[SevenNet-0 (machine-learned potential)] PdNiGeSi [Pmm2]: volume = 14 Å³/atom